r2SCAN+DMFT at 600 K with a fixed double counting, paramagnetic, with an assumed rate for phonons run on Cr3AlB4 (space group Pmmm) (remark: with mostly assumed scattering) finished: ρ(T = 600 K) calculated within DMFT = 86 μΩ-cm, DMFT Seebeck coefficient at 600 K = -3.6 uV/K
r2SCAN+DMFT at 600 K with a fixed double counting, paramagnetic, with an assumed rate for phonons run on Fe2Co3Ge (space group P-3m1) finished: ρ(T = 600 K) calculated within DMFT = 153 μΩ-cm, DMFT Seebeck coefficient at 600 K = -25.5 uV/K
r2SCAN+DMFT at 600 K with a fixed double counting, paramagnetic, with an assumed rate for phonons run on MnCo₃Ge₂ (space group No. 164) finished: ρ(T = 600 K) calculated within DMFT = 127 μΩ-cm, DMFT Seebeck coefficient at 600 K = -36.7 uV/K
r2SCAN+DMFT at 600 K with a fixed double counting, paramagnetic, with an assumed rate for phonons run on ThZr₂Co₉ (space group No. 166) (remark: with mostly assumed scattering) finished: ρ(T = 600 K) calculated within DMFT = 84 μΩ-cm